Q: What does harmonic transition-state theory on RPBE//rev-vdW-DF2 give for the reaction SiH2I2* → SiHI2* + H* on Co/Si-terminated CoSi(100) precovered with 2.6 acac per nm² (1.56 nm² cell, acac: acetylacetonate) (remark: it may split as it lands; the reactant is unbound in this method, so this means little)?
A: The base-10 logarithm of the forward reaction rate constant in s⁻¹ at 200 °C is 11.8, the base-10 logarithm of the forward reaction rate constant in s⁻¹ at 300 °C is 12.0 and the base-10 logarithm of the forward reaction rate constant in s⁻¹ at 400 °C is 12.2.

Q: What does RPBE ΔSCF on r2SCAN+rVV10 geometries give for a surface Ir atom (bonded to 9 Ir, and to Hf of the adsorbate; 0.1 Å above the adsorbate-free surface's top heavy atom; one of 2 alike) beside intact adsorbed HfCp(NMe2)3 on bare Ir(111) slab (adsorbed at an areal density of 0.98/nm²) (remark: its lab check passed, but had no case like this; partly dissociated, with a bond stretched by over 18%)?
A: The Ir 4f7/2 binding energy (referenced to the Fermi level, calibrated to one measured line) is 60.30 eV and the Ir 4f7/2 core-level shift with respect to the substrate line is -0.51 eV.